DFT results

Q: What does DFT-r2SCAN give for SnSiGe2 (space group P-4m2)?
A: The Debye temperature (elastic) is 349.8 K.

Task: estimate the PET-OMat-S (machine-learned potential) result for W2Cr2PN3 (space group P3m1).
Answer: Debye temperature (elastic) 579.4 K

Q: What does DFT-PBE give for CsRbCd2F6 (space group Fm-3m)?
A: The Debye temperature (elastic) is 273.3 K.

Task: estimate the DFT-PBE result for LaY (space group P3m1).
Answer: Debye temperature (elastic) 195.0 K